compound, space group, method, calculated bandgap [eV]
NiFe₂TiO₆, No. 146, r2SCAN+U, 2.14